r²SCAN+D3(BJ) predicts that C9H10As2 in P21 (remark: doubtful) has a hole effective mass mh* harmonically averaged over directions of 3.797 m0.